Calculations on MgAgAlSe3 in Cm (uniaxial [010] strain of -1%) with GW (G0W0 from HSE06) yield a calculated E_g (direct) of 2.482 eV.